DFT results

We ran r2SCANh on Sb2S3 [P21/m] and found that its calculated energy band gap is 1.48 eV. When Sb2S3 (Pnma) is measured, the band gap is 1.62 eV.

When tetragonal Ba$_{2}$ScFeO$_{6}$ [P4/mmm, tetragonal] (parallel spin alignment) is calculated with r2SCAN, the net magnetic moment μ is 0.33 Bohr magnetons per atom.

We ran PBEsol on Mg4HfSiO8 [P3m1] and found that its formation energy is -2.80 eV atom⁻¹.

When orthorhombic Ca$_{2}$In [Cmcm, orthorhombic] is calculated with MACE-MPA-0 (machine-learned potential) (remark: doubtful: it relaxed to a cell whose proportions differ from the given one's by over 8%), the formation energy is -0.31 eV atom⁻¹.

We ran r2SCAN on trigonal TiCo$_{2}$NiSi$_{5}$ [P3m1, trigonal] (uniaxial [11$\bar{2}$0] strain of +0.8%) and found that its unit cell dimension a is 3.817 Å, its lattice parameter c is 9.382 Å, its density is 5.093 g/cm^3, its average distance from each atom to its closest neighbor is 2.309 Å, its shortest center-to-vertex distance in the Ni coordination polyhedron is 2.322 Å and its longest center-to-vertex distance in the Ni coordination polyhedron is 2.491 Å.

When tetragonal Zr$_{8}$CoPd$_{3}$ [P4/mmm, tetragonal] (lattice fixed to that of Ti$_{8}$CoPd$_{3}$) is calculated with PBEsol+DMFT, the largest persistent d-electron local moment in the paramagnet is 0.240 μB, the maximum instantaneous local moment of a d shell is 1.413 μB and the quasiparticle mass enhancement is 1.076.

We ran r2SCAN on rhombohedral Mn$_{3}$Ru$_{4}$Zn [R$\bar{3}$m, rhombohedral] (remark: doubtful; without LO-TO splitting) and found that its highest Γ-point phonon frequency is 250 cm-1.

We ran r2SCAN on orthorhombic InGaSTe [Ima2, orthorhombic] and found that its electron effective mass m* is 0.28 m_0.

We ran PBEsol on triclinic SrCaMg$_{4}$Cu$_{4}$ [P$\bar{1}$, triclinic] and found that its volume per atom is 21.6 Å³ per atom.

We ran rMS-RPBEl on orthorhombic Co$_{21}$NiPt$_{2}$ [Immm, orthorhombic] and found that its calculated energy band gap is 0.00 eV.

When orthorhombic In$_{2}$Ga$_{2}$AlSb$_{5}$ [C222$_{1}$, orthorhombic] is calculated with r2SCAN, the formation energy is -0.23 eV atom⁻¹.

When tetragonal Hf$_{2}$V$_{2}$SiGe [I4mm, tetragonal] is calculated with LDA, the electronic DOS in a window of about ±0.2 eV centered on the Fermi energy is 0.523 states/eV per atom.